Calculated properties

HSE06 on r2SCAN geometries run on amorphous InGaZnO4 of low density (4.75 g/cm³), In atom (bonded to 5 O at 2.09 to 2.22 Å) (the higher in coupling of 2 such), defect-free, quenched sample 2 (remark: such values missed their lab check, which had only other elements; a learned potential made the glass) finished: ¹¹⁵In quadrupolar coupling constant C_Q = 185 MHz